DFT results

r²SCAN+rVV10 run on a shorted capacitor of polar (Pca21) ZrO2 (111) between V(111) electrodes, 6 cation planes thick, bcc V strained to fit the film, abrupt single-domain model, polarization counted from cubic fluorite, at the interface that the polarization points toward (remark: not checked against measurements; an electrode reconstructed) finished: areal number density of film O to electrode V contacts = 10.9 per nm², min. contact length (film O to electrode V) = 1.88 Å, interatomic distance averaged over O(film)···V(electrode) contacts = 1.99 Å, areal number density of film Zr to electrode V contacts = 39.4 per nm², min. contact length (film Zr to electrode V) = 2.77 Å, interatomic distance averaged over Zr(film)···V(electrode) contacts = 3.41 Å